Simulation summary

Q: What does r²SCAN give for CaTiGe$_{2}$O$_{7}$ in C2, #5 (-1% biaxial strain in the (001) plane)?
A: The energy difference ΔE with respect to the unstrained lattice is 1.667 meV/atom and the avg. in-plane stress (+ = tension) is -1.879 GPa.

Q: What does PET-OMat-S (machine-learned potential) give for Ti$_{3}$NbCu$_{2}$ in P4/mmm, #123 (+2.4% biaxial strain in the (100) plane)?
A: The energy difference ΔE with respect to the unstrained lattice is 1.617 meV/atom and the avg. in-plane stress (+ = tension) is 0.435 GPa.

Task: estimate the BEEF-vdW result for Cu$_{2}$HfSSe$_{2}$ in C2/m, #12 (+1.2% uniaxial strain along [010]).
Answer: energy difference ΔE with respect to the unstrained lattice 0.760 meV/atom and uniaxial stress (+ tensile, − compressive) 1.002 GPa